First-principles data

When the reaction Ru(PhEt)(Et-chd) → Ru(PhEt)* + Et-chd (Ru(PhEt)(Et-chd) = (1-ethyl-1,4-cyclohexadiene)(ethylbenzene)ruthenium) on bare amorphous HfO2 (1.19 nm² cell) is calculated with rev-vdW-DF2//r2SCAN+rVV10 (remark: this method missed its lab check on desorption; one patch of a glass that a learned potential made), the desorption energy of the gaseous product is 0.76 eV. When the reaction C5H4N* + H2 → pyridine + H* at a full inhibitor layer of pyridine (bound by pyridine → C5H4N* + ½ H2; 4.2 per nm²) on clean platinum (111) surface (surface cell area 1.67 nm²) is calculated with r2SCAN+rVV10 (remark: this method missed its lab check on layers' densities and losses), the desorption energy of the gaseous product is 1.14 eV.